gas-phase ion-pair formation e⁻ + BCl2(dmp) → BCl2⁻ + dmp⁺ (rearranged) + e⁻, dmp: 3-dimethylaminopropyl
functional: PBE0-D3(BJ)//ωB97X-D3(BJ)
remark: not checked against measurements
thermodynamic threshold energy at 0 K: 9.12 eV

CHF2CF2CH2F → CHF2CFCH2F + F (gas phase), parent molecule: 1,1,2,2,3-pentafluoropropane
functional: B2GP-PLYP-D3(BJ)//ωB97X-D3(BJ)
remark: not checked against measurements
bond cleavage energy at 0 K: 4.93 eV